{"formula": "VTiO4", "sg": "Pmn21", "case": "(100)-oriented surface, t_film = 5.8 Å", "xc": "r²SCAN", "largest spin moment on one atom [μB]": 0.815}
{"formula": "InYN2", "sg": "Imm2", "case": "substitutional Cd on the Y site (CdY) (site 3 of 4), substituted fraction x = 1/8", "xc": "r2SCAN+D3(BJ)-ATM", "largest spin moment on one atom [μB]": 0.140}
{"formula": "ordered VCl1.5Br1.5", "case": "two-dimensional crystal", "xc": "WC", "largest spin moment on one atom [μB]": 1.958}
{"formula": "GaInS3", "sg": "R3c", "case": "neutral vacancy on the Ga sublattice (VGa), periodic cell with 40 atoms", "xc": "r²SCAN", "largest spin moment on one atom [μB]": 0.208}
{"formula": "CrI2", "sg": "Cmc21", "case": "sheet, 2 layers", "xc": "LDA", "remark": "doubtful", "largest spin moment on one atom [μB]": 3.920}
{"formula": "InFe3O6", "sg": "R3", "xc": "optB88-vdW", "largest spin moment on one atom [μB]": 3.721}
{"formula": "TiBiRu2O6", "sg": "R3", "xc": "optB88-vdW", "largest spin moment on one atom [μB]": 0.503}
{"formula": "Na2NiTiO4", "sg": "P2/m", "case": "neutral Na vacancy (site 1 of 2), 32-atom cell", "xc": "PBE", "remark": "doubtful: the cell's symmetry or starting geometry may have kept it from a lower structure", "largest spin moment on one atom [μB]": 1.470}
{"formula": "VMoS2Te2", "sg": "P3m1", "xc": "HSE06", "largest spin moment on one atom [μB]": 1.054}
{"formula": "cubic boron nitride", "case": "substitutional Zn on the B site, 12.5% Zn", "xc": "mBJ", "largest spin moment on one atom [μB]": 0.196}
{"formula": "VLi2O2F", "case": "(100)-cut slab, about 9 Å thick, orientation given in the ordered crystal's axes, with nickel in place of the outermost vanadium", "xc": "HSEsol", "largest spin moment on one atom [μB]": 1.444}
{"formula": "ordered Ge0.875Si0.125", "sg": "P3m1", "case": "neutral vacancy on the Ge sublattice (VGe) (site 2 of 7), periodic cell with 32 atoms", "xc": "LDA", "largest spin moment on one atom [μB]": 0.000}
{"formula": "CdCl2-type NiI2", "case": "two-dimensional crystal, 4 monolayers", "xc": "LDA", "remark": "not the ground state", "largest spin moment on one atom [μB]": 1.169}
{"formula": "HfGe2SiO8", "sg": "Cmmm", "case": "substitutional N on the O site (NO) (next to 2 Ge and 1 Hf), 12.5% N-doped", "xc": "PBEsol", "remark": "doubtful", "largest spin moment on one atom [μB]": 0.505}
{"formula": "Pb2ZrTiO6", "sg": "Pmm2", "case": "In substituting for Pb, 1 in 6", "xc": "PBE", "remark": "doubtful", "largest spin moment on one atom [μB]": 0.154}
{"formula": "O3-type CrNaS2", "sg": "R-3m", "case": "(11-20)-oriented surface, t_film = 8.8 Å", "xc": "BLYP", "largest spin moment on one atom [μB]": 2.929}
{"formula": "CrKSb2S7", "sg": "C2", "xc": "r²SCAN", "largest spin moment on one atom [μB]": 2.904}
{"formula": "Ba2HfZrO6", "sg": "P4/mmm", "case": "N substituting for O (next to 2 Hf), 1 in 18", "xc": "PBEsol", "largest spin moment on one atom [μB]": 0.466}
{"formula": "LaOH", "sg": "P4/nmm", "case": "substitutional N on the O site (NO), substituted fraction x = 1/8", "xc": "r²SCAN", "largest spin moment on one atom [μB]": 0.520}
{"formula": "CrPCl", "sg": "P3m1", "xc": "HSE06", "largest spin moment on one atom [μB]": 2.906}
{"formula": "MnPS3", "sg": "C2/m", "case": "two-dimensional crystal, 1-layer-thick film", "xc": "r2SCAN+rVV10", "remark": "not the ground state", "largest spin moment on one atom [μB]": 4.425}
{"formula": "CrAsBr", "sg": "R3m", "xc": "WC", "largest spin moment on one atom [μB]": 2.322}
{"formula": "V3TiO8", "sg": "Immm", "xc": "HSE06", "largest spin moment on one atom [μB]": 0.838}
{"formula": "MnSbSe2I", "sg": "C2/m", "xc": "r²SCAN", "largest spin moment on one atom [μB]": 4.450}